{"compound": "low-density amorphous structure of InGaZnO4 at 4.75 grams per cubic centimetre", "system": "O atom (neighbours Zn at 1.92 Å (which has 4 O), In at 2.09 Å (4 O), In at 2.45 Å (6 O), In at 2.48 Å (5 O); 2.73 Å from the defect) at an O vacancy (charge +2; the missing O was bonded to 2 In and 1 Zn; nearest metals In at 2.2 Å, Zn at 2.3 Å, In at 2.4 Å, Ga at 3.2 Å and In at 3.5 Å)", "method": "HSE06 on r²SCAN geometries", "remark": "such values missed their lab check; a learned potential made the glass; includes a lasting rearrangement of the glass", "¹⁷O QCC (C_Q) [MHz]": 6.47, "asymmetry parameter of the nuclear quadrupole interaction": 0.68}
{"compound": "pristine Cu(111)", "system": "surface Cu atom (bonded to H and 9 Cu; level with the adsorbate-free surface's top heavy atom; one of 2 alike) beside reacted AlH3(NEtMe2) (split into C4H13AlN (on Cu) and H (on Cu)), adsorbed at an areal density of 1.14/nm²", "method": "r²SCAN on r²SCAN+rVV10 geometries", "remark": "other products may be lower", "atoms-in-molecules (AIM) charge on Cu in the ground state [e]": 0.07, "atoms-in-molecules (AIM) charge on Cu with the core vacancy present and its charge counted [e]": 0.56, "highest minus lowest initial-state Cu 2p3/2 core-level shift (CLS) among like atoms [eV]": 0.08}
{"compound": "monoclinic HfO2", "space_group": "P21/c", "system": "interstitial Hf, net spin 1 μB at charge +1 and 0 μB at charge 0, in a metastable form at charge +1", "method": "HISS", "remark": "such values missed their lab check", "E_rel (q = +1, from the q = 0 geometry) [eV]": 0.84, "Huang–Rhys factor on the q = +1 potential energy surface, starting from the q = 0 structure": 31, "1D effective phonon energy ħΩ, charge +1, +1/0 CCD [meV]": 20, "E_rel (q = 0, from the q = +1 geometry) [eV]": 0.76, "Huang–Rhys factor on the q = 0 potential energy surface, starting from the q = +1 structure": 27, "1D effective phonon energy ħΩ, charge 0, +1/0 CCD [meV]": 21}
{"compound": "dehydrated a-SiO2 (strained, exposed Si sites, 1.4 free OH nm⁻²)", "system": "Hf atom (bonded to 3 N and 5 C, and to O of the surface) of intact adsorbed HfCp(NMe2)3, adsorbed at an areal density of 0.69/nm²", "method": "r²SCAN ΔSCF on r²SCAN+rVV10 geometries", "remark": "not checked against measurements; one small patch, and a learned potential made the glass; the surface is metastable, as it has a lower form; partly dissociated, with a bond stretched by over 18%; less sure for a transition metal in a compound", "shift in Hf 4f7/2 binding energy from that of Hf bound to 3 N and 5 C in tris(dimethylamido)cyclopentadienylhafnium vapour [eV]": 1.97, "initial-state part of the Hf 4f7/2 shift (relative to Hf bonded to 3 N and 5 C in gaseous HfCp(NMe2)3) [eV]": 2.63, "final-state (screening) part of the Hf 4f7/2 shift (relative to Hf bonded to 3 N and 5 C in gaseous HfCp(NMe2)3) [eV]": -0.66}
{"compound": "OH- and H-passivated Si(100)-2×1 with one of each per dimer, lined up on opposite sides of the dimer row", "system": "reaction O-H* + SiCl4 → O-SiCl3* + HCl (first ligand exchange), 1.18 nm² supercell", "method": "r²SCAN+rVV10", "post-reaction bond distance R(Si-O) of the newly formed bond [angstrom]": 1.59}
{"compound": "silicon nitride", "system": "primary knock-on nitrogen atom, β-phase Si3N4, primary knock-on atom off the C3 axes, 3-fold coordinated by Si, 182-atom simulation cell at 0 K, launched roughly 3° off [11-20], 60° from head-on with a bonded neighbour, aimed to miss the N atom 2.5 Å ahead by 1.4 Å", "method": "r²SCAN molecular dynamics", "remark": "not checked against measurements; from the kinematics of one head-on collision with a free atom", "threshold Xe ion energy for any lasting displacement damage [eV]": 68.0, "knock-on threshold Eth (incident electron energy, any stable defect) [keV]": 134}
{"compound": "amorphous 2:1:1 indium-gallium-zinc oxide", "system": "Ga atom (bonded to 4 O at 1.84 to 1.91 Å), sample 4, generated by quenching, no defect introduced", "method": "r²SCAN with semicore states", "remark": "such values missed their lab check; a learned potential made the glass", "⁷¹Ga NMR quadrupolar coupling parameter C_Q [MHz]": 13.5}
{"compound": "reaction Ti(CH3)CpCl2* + H* → TiCpCl2* + CH4* on Al-terminated Al3Ti(110)", "method": "harmonic transition-state theory on rev-vdW-DF2", "remark": "this method missed its lab check on barriers; the barrier may be far too high, as the path may not begin at the reactant's lowest pose", "lg(kf/s⁻¹) at 200 °C, site-normalised, unit coverages": 2.4, "lg(kf/s⁻¹) at 300 °C, site-normalised, unit coverages": 4.3, "lg(kf/s⁻¹) at 400 °C, site-normalised, unit coverages": 5.7, "log10 of the reverse rate constant in s⁻¹ at 300 °C, per site at unit coverages": -7.5}
{"compound": "hydroxyl-terminated α-Al2O3(0001), 15.3 bridging OH per nm²", "system": "reaction O-H* + GaEt3 → O-GaEt2* + C2H6 (first ligand exchange), 1.37 nm² surface cell", "method": "r²SCAN+rVV10", "zero-point energy correction to the activation energy from the adsorbed state [eV]": -0.05, "zero-point correction to ETS, with the separated reactants as the zero of energy [eV]": -0.05, "change in the pre-reaction adsorption energy on including ZPE [eV]": 0.01, "ZPE correction to the reaction energy, separated reactants → separated products [eV]": 0.00}
{"compound": "bare Ru(0001) surface", "system": "reaction [C4H10O3P]H* + Ru(EtCp)2 → [C4H10O3P]Ru(EtCp)* + EtCpH (Ru(EtCp)2 = bis(ethylcyclopentadienyl)ruthenium) at a full inhibitor layer of butylphosphonic acid (bound by BuPO3H2 → PC4H10O3* + ½ H2; 5.7 per nm²), less one molecule per cell,, 1.57 nm² slab cell, gas phase at 10 Pa", "method": "transition-state theory on rev-vdW-DF2//r²SCAN+rVV10", "remark": "not checked against measurements; from a constrained structure, not a true saddle; the reference layer relaxed to a lower form; with estimated vibrations", "lg(k/s⁻¹) for the reaction starting from the adsorbed state, 250 °C": -24.2}
{"compound": "subsurface C interstitial in Ir(111)", "system": "energetically most favourable site 2.15–4.3 Å into the slab, at 1.7 C atoms per square nanometre", "method": "BEEF-vdW on rescaled rev-vdW-DF2 geometries", "remark": "the same calculation in rev-vdW-DF2 missed its lab check on pure metals", "absorption energy E_abs (C from gaseous CH4 minus 2 H2, negative values exothermic) [eV]": 3.49, "ΔE relative to on-surface C [eV]": 1.93}
{"compound": "molybdenum", "space_group": "Im-3m", "system": "unsupported (110) film with a thickness of 2.23 nm, made, number of atomic layers N = 10", "method": "r²SCAN", "relaxed interlayer spacing d_1,2 (layers numbered from the top) [angstrom]": 2.121, "relaxed interlayer spacing d_2,3 (layers numbered from the top) [angstrom]": 2.245, "relaxed interlayer spacing d_3,4 (layers numbered from the top) [angstrom]": 2.234}
{"compound": "gaseous CuCp", "system": "name: (cyclopentadienyl)copper", "method": "B2GP-PLYP-D3(BJ)//ωB97X-D3(BJ)", "remark": "not checked against measurements", "vertical IE [eV]": 7.71, "adiabatic ionization energy [eV]": 7.60, "vertical EA [eV]": 0.66}